Computed values

* CH$_{3}$O adlayer on the Al/Cu-terminated (001) surface of η2-CuAl (axis setting b < c < a), 1.23 nm² cell: rev-vdW-DF2 (remark: not checked against measurements) mean formation energy per adsorbate at 0.8 per nm², referenced to CH$_{4}$(g), H$_{2}$O(g) and H$_{2}$(g) -0.40 eV
* θ-Al$_{2}$O$_{3}$ in C2/m, Si$_{\mathrm{Al}}$–H$_{\mathrm{i}}$ complex, charge +1, spin 1/2, on the Al site with 4 O at a mean 1.77 Å, about C1 symmetry, nucleus: O with 3 Al at 1.76 to 1.86 Å, 2.27 Å from the atom with the most spin: HSE06 (remark: this charge is never the stable one) isotropic hyperfine interaction with the oxygen-17 nucleus -28.1 MHz, anisotropic ¹⁷O hyperfine coupling constant b (A∥ = a + 2b) -5.38 MHz, ¹⁷O quadrupolar coupling constant C$_{Q}$ 3.01 MHz, quadrupole asymmetry parameter 0.17, ∫(ρ↑ − ρ↓) dV over the atom's Voronoi cell 0.030 electrons, N$_{s}$↑ − N$_{s}$↓ in the atom's PAW sphere 0.003 electrons